HISS predicts that a Si dangling bond (backed by three Si, a centre of the Pb family) near the interface of Si0.75Ge0.25(110)/SiO2 interface with Si0.75Ge0.25 pseudomorphically strained to Si (0.9 Å into the Si0.75Ge0.25 from interface 1, total charge 0, reaction: Si• + H2O → Si-OH + H) (remark: one path at one site in one model; the bonds that change differ from those named; the released atom ends up bonded, not free; not checked against measurements) has a ΔETS vs. DB⁰ + H2O(g) of 1.06 eV and an EFS − E(DB⁰) − E(H2O, gas) of 0.10 eV.